Si(111):F with one F per top Si, removal of one surface atom as SiF(g), 1.15 nm² cell by HSE06//r²SCAN+rVV10 (remark: not checked against measurements; an upper bound) => ΔE_rem (minimum over sites found, any ligands supplied by the surface) 6.03 eV
1.5 O per nm² adsorbed on fully H-capped Ge(110) (one H on every topmost Ge), removal of one surface atom as Ge(g), 1.36 nm² cell by r²SCAN+rVV10 (remark: not checked against measurements; an upper bound) => ΔE_rem (minimum over sites found, any ligands supplied by the surface) 5.81 eV